DFT results

•Ge≡O3 defect near the GeO₂/Ge(111) interface, distance from interface 2 into the amorphous GeO₂: 5.9 Å by r²SCAN (remark: one site in one model; its depth differs with its charge; the same calculation in HSE06 missed its lab check) => (+1/0) charge transition level above the Ge VBM 0.13 eV